DFT results

According to r²SCAN, CZTS (Cu2ZnSnS4) (I-4) has a magnetic moment of 0.00 Bohr magnetons per atom.